{"compound": "NiFe5B16N16S6", "space_group": "C2", "method": "r²SCAN", "net magnetization [μB per atom]": 0.0}
{"compound": "Ba2SnMo2N4", "space_group": "P-1, No. 2", "method": "r²SCAN", "remark": "the magnetic order is undecided", "net magnetization [μB per atom]": 0.0}
{"compound": "FeNiGe", "space_group": "P63/mmc", "method": "r²SCAN", "net magnetization [μB per atom]": 0.0}
{"compound": "TiTa2FeCoGeC3", "space_group": "P4mm, No. 99", "method": "r²SCAN", "remark": "the magnetic order is undecided", "net magnetization [μB per atom]": 0.1}